Computed values

- orthorhombic TaW3Mo8 (Immm): EAM (force field) bulk modulus B 284 GPa
- CsPtF6, film with its surfaces parallel to the (11-20) planes, approximately 8 Å thick, indexed in the ordered unit cell, with Br on the outermost F sites: HISS+SOC computed energy gap 0.00 eV
- cubic Rh7Sn (Fm-3m), germanium at the tin position (GeSn), 1 out of 4: SevenNet-l3i5 (machine-learned potential) ΔE_sub -0.23 eV
- BaP3 (C2/m): r2SCAN enthalpy of formation -0.84 eV atom⁻¹
- tetragonal In4AlP4Sb(100) surface (I-4m2), 4.2 Å thick film: HSEsol+SOC computed E_g^dir 1.525 eV
- monoclinic Zr3Nb2N5(100) surface (C2/m), 4.6 Å thick film: r2SCAN computed energy gap 0.00 eV
- Pt2Pd (I4/mmm), (110) surface, 7.8 Å film: EAM (force field) surface energy σ 2.09 J/m2
- Ni6BSi2 (P31m), neutral Ni vacancy (13-fold site), 27-atom cell: AM05 N(E) within ~0.4 eV of E_F 0.479 states/eV per atom
- GaAlB2P4 (Cm), (010) surface, 8.7 Å film: vdW-DF-cx electron affinity χ 4.76 eV
- tetragonal UPS (P4/nmm), neutral vacancy on the uranium sublattice (VU), 24 atoms/cell: HSE06 cell spin magnetic moment 13.99 μ_B, highest spin moment of any atom 1.817 μ_B
- trigonal Co2GaGe2(0001) surface (P-3m1), 14.1 Å thick film: WC N(E) within ~0.2 eV of E_F 0.438 states/eV per atom
- triclinic Cu2ZnSiSSe3 (P1), neutral vacancy on the selenium sublattice (VSe) (site 1 of 2), supercell size: 40 atoms, reference: pure elements: r2SCAN ΔE_f 3.02 eV
- orthorhombic Ca5Ir2Bi (Fmmm): r2SCAN unit cell dimension a 10.92 angstrom, lattice parameter b 10.92 angstrom, lattice parameter c 14.91 angstrom
- hexagonal MgCuAs(10-10) surface (P63mc), 14.2 Å thick film: BEEF-vdW (remark: doubtful: it includes the strain energy of another functional's geometry) surface energy σ 0.95 J/m2
- monoclinic YIr3(100) surface (C2/m), 8.6 Å thick film: HSE06 N(E) within ~0.2 eV of E_F 0.624 states/eV per atom
- PtAgBi6 (R-3), Au substituting for Ag, 1 in 4: PBEsol (remark: doubtful) N(E) within ~0.4 eV of E_F 0.466 states/eV per atom